We ran r2SCAN on magnesium monosulfide (MgS) (P42/mmc) and found that its magnetic moment per atom is 0.00 μ_B/atom. When SnTeO4 (C2/c) is calculated with r2SCAN+rVV10, the magnetic moment per atom is 0.00 μ_B/atom. We ran r2SCAN on Ni2CoGe2 (Cmcm) and found that its magnetic moment per atom is 0.00 μ_B/atom. When Ga2MgGeO6 (P21/c) is calculated with r2SCAN, the magnetic moment per atom is 0.00 μ_B/atom. We ran r2SCAN on Cu3LaO6 (P31m) and found that its magnetic moment per atom is 0.00 μ_B/atom. When Pd3NdH4 (Imm2) is calculated with HSE06+D3 (remark: 4f moments left out), the magnetic moment per atom is 0.00 μ_B/atom. When TaOsMg2K4O6F6 (P3m1) is calculated with r2SCAN+rVV10, the magnetic moment per atom is 0.00 μ_B/atom. When Sn2MnHf (P21) is calculated with r2SCAN, the magnetic moment per atom is 0.00 μ_B/atom.